rhombohedral La₃YO₆ (space group R3̄) by DD-r²SCANH with spin-orbit coupling -> energy by which the lowest direct gap exceeds the band gap with the DD-r2SCANH functional 0.00 eV
trigonal CsScP₂S₆ (space group P312) by DD-r²SCANH with spin-orbit coupling -> energy by which the lowest direct gap exceeds the band gap with the DD-r2SCANH functional 0.07 eV
monoclinic RaSiO₃ (space group C2/c) by DD-r²SCANH with spin-orbit coupling -> energy by which the lowest direct gap exceeds the band gap with the DD-r2SCANH functional 0.00 eV
hexagonal RbTaS₂ (space group P6₃/mmc) by DD-r²SCANH with spin-orbit coupling -> energy by which the lowest direct gap exceeds the band gap with the DD-r2SCANH functional 0.37 eV
trigonal GaAlSi₂As₂ (space group P3m1) by DD-r²SCANH with spin-orbit coupling -> energy by which the lowest direct gap exceeds the band gap with the DD-r2SCANH functional 0.35 eV
NaYO2 (space group R-3m) by DD-r²SCANH with spin-orbit coupling -> energy by which the lowest direct gap exceeds the band gap with the DD-r2SCANH functional 0.00 eV
rhombohedral CsRu(CN)₃ (space group R3m) by DD-r²SCANH with spin-orbit coupling -> energy by which the lowest direct gap exceeds the band gap with the DD-r2SCANH functional 0.00 eV
monoclinic Cs₂ReN₃ (space group Cc) by DD-r²SCANH with spin-orbit coupling -> energy by which the lowest direct gap exceeds the band gap with the DD-r2SCANH functional 0.11 eV
cubic Na₄Ga₃Ti₃O₁₂I (space group P4̄3n) by DD-r²SCANH with spin-orbit coupling -> energy by which the lowest direct gap exceeds the band gap with the DD-r2SCANH functional 0.00 eV
rhombohedral MgGaF₃ (space group R3m) by DD-r²SCANH with spin-orbit coupling -> energy by which the lowest direct gap exceeds the band gap with the DD-r2SCANH functional 0.27 eV
monoclinic Fe₃RuS₈ (space group P2/m) by DD-r²SCANH with spin-orbit coupling -> energy by which the lowest direct gap exceeds the band gap with the DD-r2SCANH functional 0.45 eV
ScAsS3 (space group Cmc21) by DD-r²SCANH with spin-orbit coupling -> energy by which the lowest direct gap exceeds the band gap with the DD-r2SCANH functional 0.50 eV
Be2Al2O5 (space group Pna21) by DD-r²SCANH -> energy by which the lowest direct gap exceeds the band gap with the DD-r2SCANH functional 0.45 eV
Ba5Nb4O15 (space group P-3m1) by DD-r²SCANH with spin-orbit coupling -> energy by which the lowest direct gap exceeds the band gap with the DD-r2SCANH functional 0.02 eV
orthorhombic NaGeB₃ (space group Pnnm) by DD-r²SCANH with spin-orbit coupling -> energy by which the lowest direct gap exceeds the band gap with the DD-r2SCANH functional 0.12 eV
tetragonal PdSn₂O₆ (space group P4₂/mnm) by DD-r²SCANH with spin-orbit coupling -> energy by which the lowest direct gap exceeds the band gap with the DD-r2SCANH functional 0.00 eV
GaSiAsSe (space group P-3m1) by DD-r²SCANH with spin-orbit coupling -> energy by which the lowest direct gap exceeds the band gap with the DD-r2SCANH functional 0.38 eV
monoclinic CsTl₃Sn₄S₆ (space group P2₁) by DD-r²SCANH with spin-orbit coupling -> energy by which the lowest direct gap exceeds the band gap with the DD-r2SCANH functional 0.00 eV
orthorhombic CaTiO₃ (space group Pca2₁) by DD-r²SCANH -> energy by which the lowest direct gap exceeds the band gap with the DD-r2SCANH functional 0.03 eV
triclinic Ba(IO₃)₂·H₂O (space group P1̄) by DD-r²SCANH with spin-orbit coupling -> energy by which the lowest direct gap exceeds the band gap with the DD-r2SCANH functional 0.07 eV
monoclinic MgMo₂O₇ (space group P2₁) by DD-r²SCANH with spin-orbit coupling -> energy by which the lowest direct gap exceeds the band gap with the DD-r2SCANH functional 0.04 eV
rhombohedral LiCuH₂ (space group R3̄m) by DD-r²SCANH with spin-orbit coupling -> energy by which the lowest direct gap exceeds the band gap with the DD-r2SCANH functional 0.13 eV
trigonal NaYCd₂Te₄ (space group P3̄m1) by DD-r²SCANH with spin-orbit coupling -> energy by which the lowest direct gap exceeds the band gap with the DD-r2SCANH functional 0.17 eV
rhombohedral BeAlAsTe (space group R3m) by DD-r²SCANH with spin-orbit coupling -> energy by which the lowest direct gap exceeds the band gap with the DD-r2SCANH functional 0.50 eV
LiMgAlF6 (space group P312) by DD-r²SCANH -> energy by which the lowest direct gap exceeds the band gap with the DD-r2SCANH functional 0.00 eV
tetragonal Ge₃Si (space group I4̄2d) by DD-r²SCANH with spin-orbit coupling -> energy by which the lowest direct gap exceeds the band gap with the DD-r2SCANH functional 0.16 eV
trigonal TeS (space group P3₂21) by DD-r²SCANH with spin-orbit coupling -> energy by which the lowest direct gap exceeds the band gap with the DD-r2SCANH functional 0.30 eV
CdMoSeO6 (space group P21212) by DD-r²SCANH with spin-orbit coupling -> energy by which the lowest direct gap exceeds the band gap with the DD-r2SCANH functional 0.12 eV
CsAsO3 (space group P21/c) by DD-r²SCANH with spin-orbit coupling -> energy by which the lowest direct gap exceeds the band gap with the DD-r2SCANH functional 0.08 eV
tetragonal V₂O₅ (space group P4/n) by DD-r²SCANH -> energy by which the lowest direct gap exceeds the band gap with the DD-r2SCANH functional 0.00 eV
monoclinic Cs₂HgSnTe₄ (space group C2/c) by DD-r²SCANH with spin-orbit coupling -> energy by which the lowest direct gap exceeds the band gap with the DD-r2SCANH functional 0.00 eV
Sc2S3 (space group Cmc21) by DD-r²SCANH -> energy by which the lowest direct gap exceeds the band gap with the DD-r2SCANH functional 0.65 eV